Simulation summary

orthorhombic MgScInAl in Pmmm
functional: r2SCAN
density of electronic states g(E) within roughly 0.2 eV on either side of the Fermi level: 0.306 states/eV per atom
average band velocity magnitude at E_F: 7.619 10⁵ m/s

hexagonal Cs4RbKSb2 in P-6m2
functional: SCAN0
calculated direct gap E_g,dir: 1.505 eV

rhombohedral CdMoF6 in R-3
functional: AM05
magnetization M: 0.25 μ_B/atom

orthorhombic Zr2Te in Cmcm
functional: HSE06
density of electronic states g(E) within roughly 0.2 eV on either side of the Fermi level: 0.406 states/eV per atom

trigonal cadmium hexafluorozirconate in P-31c, (0001)-plane biaxial strain: -1.5%, cell clamped out of plane
functional: PET-MAD-S 1.6 (machine-learned potential)
strain energy: 0.852 meV atom⁻¹
average in-plane stress (σ_xx + σ_yy)/2 (tensile > 0): -0.642 GPa

cubic C4H12Br4FeAs in F-43m, under 2 GPa
functional: PET-OMat-S+D3(BJ) (machine-learned potential)
volume per atom: 12.9 Å³/atom

La2Ir2Ag in Cmmm
functional: PBEsol
density of electronic states g(E) within roughly 0.2 eV on either side of the Fermi level: 0.580 states/eV per atom

hcp Cu in P63/mmc, +1.5% biaxial strain in the (0001) plane
functional: r2SCAN
lowest optical phonon frequency at Γ (imaginary shown as negative): 122.6 cm^-1

SnZrO3 in Amm2, +1% biaxial strain in the (010) plane
functional: HSE06
calculated direct gap E_g,dir: 3.444 eV
directional harmonic mean hole mass ⟨1/m_h*⟩⁻¹: 0.570 m0
strain energy: 1.447 meV atom⁻¹
average in-plane stress (σ_xx + σ_yy)/2 (tensile > 0): 1.861 GPa

cubic perovskite PbMoO3 in Pm-3m
functional: PBEsol+DMFT
maximum dynamically screened moment of a d shell in the paramagnetic state: 0.568 μ_B
instantaneous d-shell moment (maximum over sites): 1.773 μ_B
quasiparticle mass enhancement: 1.556

rhombohedral Sc2PAlO6 in R3
functional: SevenNet-l3i5 (machine-learned potential)
remark: without LO-TO splitting
highest-frequency Γ mode without LO–TO splitting: 747 cm^-1

orthorhombic YAlGeO5 in Pbam
functional: r2SCAN
m_e*: 0.49 m0

monoclinic AlGaIn6N6As2 in Cm
functional: r2SCAN
unit-cell parameter a: 11.77 Å
cell parameter along the b axis: 7.088 Å
cell length c: 8.524 Å
volumetric mass density: 6.281 g/cm3
mean distance to the closest neighbouring atom: 2.115 Å
angle β between the conventional lattice vectors a and c: 130.7 °

monoclinic HAlSO5 in C2/c
functional: DSH
calculated direct gap E_g,dir: 10.90 eV

tetragonal Ti4Ag3AuGa8 in I4/mmm
functional: MACE-MPA-0 (machine-learned potential)
shear modulus (VRH average): 50.90 GPa
aggregate Young's modulus Y (VRH): 131.8 GPa
C11: 156.8 GPa
C12: 67.88 GPa
C13: 87.18 GPa
C33: 170.3 GPa

monoclinic C6H18BGaO in P2_1/c, under 1 GPa
functional: HSE06+D3
calculated band gap: 7.03 eV

hexagonal TiCrAs in P-62m
functional: LAK
calculated band gap: 0.00 eV

cubic VAu3 in Pm-3m, constrained to the VPt3 lattice
functional: HSE06
calculated band gap: 0.00 eV

tetragonal Ga3Al2P2Sb3 in I-4m2
functional: MACE-MPA-0 (machine-learned potential)
volume per atom: 25.8 Å³/atom

monoclinic Zr4MnPdP2 in Pm
functional: PBEsol+SOC
magnetization M: 0.25 μ_B/atom

monoclinic HfZrW2Se2Te6 in Pm
functional: sX-LDA
calculated band gap: 0.00 eV

hexagonal LiICl2 in P6_3/mmc
functional: HSE12
m_e*: 0.53 m0

orthorhombic Nb2PtPd3 in Pmm2
functional: PET-OMAD-S (machine-learned potential)
enthalpy of formation: -0.54 eV/atom

orthorhombic ZrS5 in Cmcm
functional: rev-vdW-DF2
n(589 nm): 3.354
n(193 nm): 1.657
optical constant k at λ = 193 nm: 1.825